Within r2SCAN meta-GGA, Li2SrI4 [C2/m] is found to have a cell volume per atom of 39.6 Å³/atom.
Within MACE-MPA-0 (machine-learned potential), AlBa$_{3}$O$_{5}$ [I4/mcm, #140] is found to have a C$_{44}$ of 8.90 GPa, a VRH Poisson's ratio of 0.385, an aggregate compressional wave velocity V$_{P}$ of 4.077 km s⁻¹, a transverse sound velocity v$_{t}$ of the polycrystalline aggregate of 1.763 km s⁻¹ and a θ$_{D}$ from elastic constants of 227.6 K.
Zn$_{2}$Ti$_{3}$Hf [P$\bar{3}$m1, #164] was studied in MACE-MPA-0 (machine-learned potential), where its cell volume per atom equals 17.0 Å³/atom.
Within DFT (PBEsol), RbSnSb [R3m] is found to have a lowest optical phonon frequency at Γ (imaginary shown as negative) of 58.27 1/cm.